## α-quartz SiO2
PBEsol results
remark: doubtful: it includes the strain energy of another functional's geometry
energy relative to the P213 structure: -18.13 meV/atom

## RuSi (Pnma)
PET-OMAD-S (machine-learned potential) results
energy relative to the P213 structure: 58.38 meV/atom

## CoSi (F-43m)
GFN1-xTB (tight binding) results
energy relative to the P213 structure: 491.4 meV/atom